DFT results

NiScAs (space group F-43m), carriers: holes | a thermal average over PBEsol's bands (fitted to HSE06's, with spin-orbit coupling) | holes' conductivity mass on HSE06's bands: 0.358 mₑ